First-principles data

anion dissociation (RuBr4⁻ → RuBr3⁻ + Br, gas phase) was studied in ωB97M-V//ωB97X-D3(BJ) (remark: not checked against measurements; a ground state's spin is unsure), where its energy of dissociation at 0 K equals 1.99 eV. Within RPBE + harmonic transition-state theory on rescaled r2SCAN geometries and vibrations, O diffusing interstitially in rhodium silicide [Pnma] (in the slowest direction, along [100]) (remark: not checked against measurements; rough, as the barrier is comparable to kT) is found to have a log10 of the diffusion coefficient in m²/s at 100 °C of -24.5, a log10 of the diffusion coefficient in m²/s at 400 °C of -16.3, a log10 of the diffusion coefficient in m²/s at 800 °C of -12.4, a diffusion activation energy Q (from the slope of the Arrhenius plot at 400 °C) of 1.37 eV and a common logarithm of the diffusion frequency factor D₀ in m²/s at 400 °C of -6.0. MoO2F* → MoO2* + F* on Mo(321) was studied in harmonic transition-state theory on optB88-vdW//rev-vdW-DF2 (remark: the same calculation in rev-vdW-DF2 missed its lab check on barriers), where its log10(k_f/s⁻¹) at 200 °C equals 10.4, its log10(k_f/s⁻¹) at 300 °C equals 10.8, its log10(k_f/s⁻¹) at 400 °C equals 11.0 and its lg(k_rev/s⁻¹) at 300 °C, site-normalised, unit coverages equals 2.3. Within ωB97M-V/SMD//B3LYP-D4, the second transition state in the aqueous cleavage of the Si-O bond of Si(NH2)3-OSiH3 (a cluster model of silicon oxynitride) by H3PO4 (3 further explicit waters, etchant at 1 mol/L, associative path; at this point: 2 H transfers) is found to have a Wiberg bond index of the Si–O bond to the leaving group of 0.42, an IAO net charge q(Si) of the central atom of 1.76 e and an intrinsic atomic orbital (IAO) charge of the departing oxygen of -0.89 e. Within harmonic transition-state theory on optB88-vdW//rev-vdW-DF2, the surface reaction SiCl3OCH3_ads → CH3O_ads + SiCl3_ads on NbSi2(10-12), Si termination (remark: the same calculation in rev-vdW-DF2 missed its lab check on barriers; DFT didn't follow the whole path) is found to have a log10(k_f/s⁻¹) at 200 °C of 6.2, a log10(k_f/s⁻¹) at 300 °C of 7.0, a log10(k_f/s⁻¹) at 400 °C of 7.6, a lg(k_rev/s⁻¹) at 300 °C, site-normalised, unit coverages of 0.7 and a common logarithm of the reaction probability per molecule striking the surface from the gas at 300 °C of -4.8. gaseous MoMeF5⁻ (doublet, anion of: pentafluoro(methyl)molybdenum) was studied in ωB97X-D3(BJ), where its net Hirshfeld charge on the Mo atom equals 0.83 e, its Hirshfeld charge on the CH₃ ligand equals -0.27 e, its min. signed Hirshfeld charge on one F atom equals -0.36 e, its most positive F net atomic charge by Hirshfeld partitioning equals -0.27 e, its Hirshfeld atomic spin population of molybdenum equals 0.83 and its sum of Hirshfeld atomic spin populations over the methyl ligand equals 0.01. the reaction NH3* + Cl* → NH2* + HCl* on Si-terminated TiSi(210) (axes b < c < a) was studied in harmonic transition-state theory on r2SCAN+rVV10//rev-vdW-DF2 (remark: the same calculation in rev-vdW-DF2 missed its lab check on barriers), where its lg(k_rev/s⁻¹) at 300 °C, site-normalised, unit coverages equals 11.1. An F atom (bonded to Cl; one of 2 alike) of intact adsorbed ClF3 on OH-terminated amorphous Al2O3 (7.2 OH nm⁻²) (coverage 0.90 per nm²) was studied in HSE06 ΔSCF on r2SCAN+rVV10 geometries (remark: its lab check passed, but had no case like this; one small patch, and a learned potential made the glass; the surface is metastable, as it has a lower form; at best metastable, as a reacted form is lower; less sure, as electrons probably drifted into a level that the hole pulls down), where its F 1s core-level binding energy (CLBE, from the surface's pre-adsorption vacuum level, aligned to one measured peak) equals 690.90 eV. Within r2SCAN+rVV10, one He atom in amorphous InGaZnO4 (at one cell's lowest site, centred 1.87 Å from the nearest atom of the undisturbed glass, closest contact He to O 2.38 Å) (remark: not checked against measurements; a learned potential made the glass; bonds of the glass change) is found to have an incorporation energy E_inc (free-gas reference, negative means bound) of 0.41 eV and a vibrational zero-point contribution to the solution energy E_sol of 0.05 eV. Er on Si's site in diamond cubic Si [Fd-3m] (charge -1, Er relaxed off the site) was studied in DFT (PBEsol) (remark: from a small supercell, whose images affect the defect strongly; rough, as it relaxed to another structure than r2SCAN's; that move may be an artifact of one k-point; rough, as its distortion may be an artifact of one k-point), where its Er–Si distance (4th nearest Si among the neighbors of Er and of its original site) equals 2.88 Å, its stretching constant k(Er–Si) for the 4th nearest Si among atoms neighboring Er or its starting site equals 3.6 eV/Å², its Er–Si distance (5th nearest Si among the neighbors of Er and of its original site) equals 2.96 Å and its stretching constant k(Er–Si) for the 5th nearest Si among atoms neighboring Er or its starting site equals 2.3 eV/Å². S substituting for Si at the coincidence interface of tetragonal MoSi2(110) with N-terminated WC-type TaN(0001) (one solute atom per 0.71 nm², matched at 4:9 surface cells, rotated by 0.1°, TaN strained by 2.8% and 2.5%) was studied in r2SCAN meta-GGA (remark: not checked against measurements; an idealized interface, with no sites tried inside the TaN), where its min E_seg vs. substitutional solute in bulk MoSi2 (E_seg < 0: segregation favored) equals -1.52 eV. Within ωB97M-V//r2SCAN+rVV10, the reaction [C4H7O2]* + Ru(tmm)(CO)3 → [C4H7O2]Ru(tmm)(CO)2* + CO (Ru(tmm)(CO)3 = tricarbonyl(trimethylenemethane)ruthenium) at a full inhibitor layer of butanoic acid (bound by nPrCOOH + OH* → C4H7O2* + H2O; 3.4 per nm²), less one molecule per cell, on amorphous SiO2 with 4.1 OH per nm² (1.45 nm² cell) (remark: not checked against measurements; an unconfirmed saddle; one patch of a glass that a learned potential made; the slab has a lower form) is found to have an E_TS relative to the separated reactants of 0.96 eV and an E_a from the adsorbed state of 1.62 eV.